clean C54 TiSi2(001) surface, surface Ti atom (bonded to 6 Si, and to N of the adsorbate; 0.1 Å below the adsorbate-free surface's top heavy atom) beside adsorbed atomic N, at a coverage of 0.64/nm² / r2SCAN+rVV10 (remark: the thin slab distorts; the surface is metastable, as it has a lower form) / smallest bonded Ti–Si distance 2.48 Å / max. Ti-Si bond distance 2.84 Å / distance from surface Ti to the bonded N atom of the adsorbate 2.28 Å